Calculated properties

## IrSr2 [I4/mcm]
PBE results
density: 6.70 g/cm³
energy above competing phases: 106 meV/atom
cohesive energy: 3.61 eV/atom
states at Fermi level: 0.53 per eV per atom